Calculated properties

When CoTiVS4 (Imma) is calculated with r2SCAN meta-GGA, the lead of the lowest order, collinear or not, over parallel spins is 118 meV per magnetic atom. We ran HSE06 hybrid DFT on KSnF5 (P4/mmm) and found that its calculated least direct gap is 6.75 eV. When YIrB (P42/mmc) is calculated with DFT (PBE), the volume is 17.5 Å³/atom. When LiTaTeO6 (P-1) is calculated with r2SCAN meta-GGA, the density is 6.68 g/cm³ and the cohesive energy is 5.28 eV/atom. When YMgCo3Si (R3) is calculated with r2SCAN meta-GGA, the net magnetic moment is 0.64 μB/atom. When CsAlGeO4 (I-4) is calculated with DFT (PBE), the formation energy is -2.19 eV/atom. We ran r2SCAN+D4 on Ag2Hg3I8 (P-42m) and found that its density is 5.75 g/cm³ and its energy above competing phases is 21 meV/atom. When LuFe2O4 (P1) is calculated with r2SCAN+U, the density is 6.75 g/cm³. When SrLuCuSe3 (Cmcm) is calculated with HSE06 hybrid DFT, the calculated least direct gap is 2.18 eV. When AcBr3 (P63/m) is calculated with HSE06 hybrid DFT, the calculated band gap is 5.20 eV. We ran r2SCAN meta-GGA on LiRhPtZn (F-43m) and found that its formation energy is -0.45 eV/atom. When RbCo(SO4)2 (P-1) is calculated with r2SCAN+U, the formation energy is -1.64 eV/atom. In the lab, CuTe (Pmmn) shows a density of 7.09 g/cm³ (orthorhombic, 298 K) and a cohesive energy of 578 kJ/mol (heats of formation). When vulcanite CuTe (Pmmn) is calculated with r2SCAN+rVV10, the density is 6.99 g/cm³, the energy above competing phases is -14 meV/atom, the cohesive energy is 3.39 eV/atom and the states at Fermi level is 0.35 per eV per atom. Measurements on CoSe (P63/mmc) find a density of 7.65 g/cm³ (NiAs type). When CoSe (P63/mmc) is calculated with DFT (PBEsol), the density is 8.23 g/cm³ and the states at Fermi level is 0.90 per eV per atom. When Tl2Mn(H2P2O7)2(O2) (C2/m) is calculated with r2SCAN+U, the formation energy is -1.82 eV/atom. When LuYAl2O6 (Pmn21) is calculated with r2SCAN meta-GGA, the formation energy is -3.62 eV/atom.